Crystal & Symmetry & Functional & Result \\
\hline
Ca$_{2}$W$_{2}$N$_{5}$ & C2/m & r2SCAN & single-crystal elastic constant C44 65.9 GPa; single-crystal elastic constant C55 65.7 GPa; single-crystal elastic constant C66 49.6 GPa; single-crystal elastic constant C15 14.1 GPa; single-crystal elastic constant C25 12.9 GPa; single-crystal elastic constant C35 -0.5 GPa \\
C$_{13}$H$_{15}$O$_{4}$P & P2$_{1}$ & r2SCAN+rVV10 & single-crystal elastic constant C44 7.0 GPa; single-crystal elastic constant C55 8.5 GPa; single-crystal elastic constant C66 7.2 GPa; single-crystal elastic constant C15 3.0 GPa; single-crystal elastic constant C25 1.6 GPa; single-crystal elastic constant C35 7.6 GPa \\
CaSc$_{2}$Ru & P4/mmm & r2SCAN & single-crystal elastic constant C11 154 GPa; single-crystal elastic constant C12 16.2 GPa; single-crystal elastic constant C13 30.8 GPa; single-crystal elastic constant C33 76.8 GPa; single-crystal elastic constant C44 23.4 GPa; single-crystal elastic constant C66 18.6 GPa \\
CaYCuS$_{3}$ & Pnma & r2SCAN & single-crystal elastic constant C11 124 GPa; single-crystal elastic constant C12 26.7 GPa; single-crystal elastic constant C13 39.8 GPa; single-crystal elastic constant C22 150 GPa; single-crystal elastic constant C23 37.2 GPa; single-crystal elastic constant C33 94.4 GPa \\
La$_{4}$SnBiSe$_{2}$ & P2/m & r2SCAN+rVV10 & single-crystal elastic constant C44 48.9 GPa; single-crystal elastic constant C55 48.9 GPa; single-crystal elastic constant C66 36.9 GPa; single-crystal elastic constant C15 -22.5 GPa; single-crystal elastic constant C25 18.5 GPa; single-crystal elastic constant C35 1.1 GPa \\
Y3Ni7P4 & C2/m & r2SCAN & single-crystal elastic constant C11 255 GPa; single-crystal elastic constant C12 102 GPa; single-crystal elastic constant C13 78.9 GPa; single-crystal elastic constant C22 266 GPa; single-crystal elastic constant C23 105 GPa; single-crystal elastic constant C33 259 GPa \\
Ba2CuPO & P21/m & r2SCAN & single-crystal elastic constant C46 -0.3 GPa \\
Ca$_{2}$MgSbO$_{6}$ & P2$_{1}$/c & r2SCAN & single-crystal elastic constant C44 65.1 GPa; single-crystal elastic constant C55 59.3 GPa; single-crystal elastic constant C66 52.5 GPa; single-crystal elastic constant C15 -0.3 GPa; single-crystal elastic constant C25 0.7 GPa; single-crystal elastic constant C35 6.4 GPa \\
AgVP$_{2}$O$_{7}$ & P2$_{1}$/c & r2SCAN+U & single-crystal elastic constant C11 180 GPa; single-crystal elastic constant C12 71.0 GPa; single-crystal elastic constant C13 76.9 GPa; single-crystal elastic constant C22 111 GPa; single-crystal elastic constant C23 68.6 GPa; single-crystal elastic constant C33 165 GPa \\
Pb$_{2}$TmSbO$_{6}$ & C2/c & r2SCAN & single-crystal elastic constant C11 205 GPa; single-crystal elastic constant C12 66.6 GPa; single-crystal elastic constant C13 107 GPa; single-crystal elastic constant C22 190 GPa; single-crystal elastic constant C23 97.2 GPa; single-crystal elastic constant C33 238 GPa \\
KZr(HPO4)(PO4) & P2/c & r2SCAN & single-crystal elastic constant C11 101 GPa; single-crystal elastic constant C12 22.3 GPa; single-crystal elastic constant C13 28.1 GPa; single-crystal elastic constant C22 116 GPa; single-crystal elastic constant C23 31.4 GPa; single-crystal elastic constant C33 68.8 GPa \\
ZrPt$_{6}$Zn$_{5}$ & Cmmm & r2SCAN & single-crystal elastic constant C44 83.3 GPa; single-crystal elastic constant C55 71.5 GPa; single-crystal elastic constant C66 107 GPa \\